DFT results

H* on N-precovered, Al/Sc-terminated Al$_3$Sc(111) (14.6 N/nm²), simulation cell of 1.16 nm² in the surface plane by rev-vdW-DF2 (remark: the surface itself rearranges; the layer rearranges into a lower form than its reference; may include a further rebuilding of the surface) => ΔΦ (after minus before adsorption) -0.15 eV, highest harmonic wavenumber of the adsorbate 1235 1/cm